| compound | symmetry | system | functional | remark | isotropic ²⁹Si hyperfine coupling a [MHz] | axial ²⁹Si hyperfine coupling b (A∥ = a + 2b) [MHz] |
|---|---|---|---|---|---|---|
| 4H-SiC | P63mc | B on C's site next to Sc on Si's site, 4H polytype, charge -1, spin 1/2, on the hexagonal site of C and the quasi-cubic site of Si, about Cs symmetry, nucleus: Si with 4 C at 1.86 to 1.89 Å, 4.52 Å from the atom with the most spin, mean of 2 alike | r²SCAN on HSE06 geometries | the isotropic part lacks core polarization | -17.4 | -2.35 |
| diamond cubic Si | Fd-3m | interstitial Cl, charge 0, spin 1/2, about C2 symmetry, nucleus: Si with 4 Si at 2.34 to 2.36 Å, 5.43 Å from the atom with the most spin, mean of 2 alike | DD-PBE0 on HSE06 geometries | the cell is far too small for this state; sensitive to the k-mesh; the isotropic part lacks core polarization | -18.7 | -0.80 |